Simulation summary

Ti on Ga's site with added H near the interface of amorphous Al2O3 on β-Ga2O3(-201), site 2.3 Å deep in the β-Ga2O3 layer from interface 1 by HSE06 (remark: one site in one model; its depth differs with its charge; this method missed its lab check) => isotropic part of the 47Ti hyperfine tensor at the atom with the largest spin, charge state +1 32.6 MHz